Calculated properties

| Formula | Symmetry | Case | Method | Remark | Result |
|---|---|---|---|---|---|
| MoSi₂ | I4/mmm | freestanding 1.81-nm-thick (110)-oriented thin film, 8 atomic layers thick, top surface covered by an ordered fluorine overlayer at 5.6 atoms nm⁻², T = 300 K, current ∥ [11̄0] | DFT (r2SCAN) | not checked against measurements | Sharvin conductance per unit width with EF shifted by -0.2 eV 7.81 G₀/nm; Sharvin conductance per unit width with EF shifted by -0.1 eV 6.24 G₀/nm; Sharvin conductance per unit width with EF shifted by +0.1 eV 5.89 G₀/nm; Sharvin conductance per unit width with EF shifted by +0.2 eV 6.58 G₀/nm |
| RuAl | Pm3̄m | freestanding 1.04-nm-thick (100)-oriented thin film, 7 atomic layers thick, Al-terminated top and bottom, current in the [011] direction at 300 K | PBEsol + non-self-consistent spin-orbit coupling on rescaled r2SCAN geometries | not checked against measurements | conductance per unit width in the ballistic limit 10.3 G₀/nm; area-normalized ballistic conductance 0.766 ×10¹⁵ S/m²; ballistic conductance per unit area relative to bulk 0.573; electrical conductivity normalized to the bulk value for the same constant relaxation time 0.580 |